At the r²SCAN level, CdHf2N (space group P63/mmc, hexagonal) shows a shear modulus μ of 86 GPa and a Young's modulus (Y) of 215 GPa.

According to r²SCAN, GeSeS (space group I212121, orthorhombic) has a shear modulus μ of 15 GPa and a Young's modulus (Y) of 36 GPa.

At the r²SCAN level, NaPO3 (space group P-1) shows a shear modulus μ of 20 GPa and a Young's modulus (Y) of 50 GPa.

According to r²SCAN, AlCr2TiC2 (space group P63/mmc, hexagonal) has a shear modulus μ of 136 GPa and a Young's modulus (Y) of 320 GPa. In experiments on AlCr2TiC2 (P63/mmc), the shear modulus is 133 GPa (ceramic) and the Young's modulus is 315 GPa (ceramic).

According to r²SCAN, In3CsO5 (space group Pnma, orthorhombic) has a shear modulus μ of 35 GPa and a Young's modulus (Y) of 92 GPa.

According to r²SCAN+rVV10, Zn5Cu2Ni (space group P4/mmm, tetragonal) has a shear modulus μ of 35 GPa and a Young's modulus (Y) of 96 GPa.

At the GGA-PBEsol level, IrNi2V (space group P4/mmm, tetragonal) shows a shear modulus μ of 139 GPa and a Young's modulus (Y) of 357 GPa.

At the GGA-PBEsol level, Al4CoFe3 (space group P4/mmm, tetragonal) shows a shear modulus μ of 114 GPa and a Young's modulus (Y) of 286 GPa.

At the r²SCAN level, MgCaF4 (space group P21/c, monoclinic) shows a shear modulus μ of 21 GPa and a Young's modulus (Y) of 58 GPa.

At the r²SCAN level, NiYLa2 (space group Pnma, orthorhombic) shows a shear modulus μ of 13 GPa and a Young's modulus (Y) of 35 GPa.

According to r²SCAN+rVV10, InBa (space group Cmcm, orthorhombic) has a shear modulus μ of 18 GPa and a Young's modulus (Y) of 45 GPa.

At the r²SCAN level, LaCCl (space group C2/m, monoclinic) shows a shear modulus μ of 12 GPa and a Young's modulus (Y) of 30 GPa.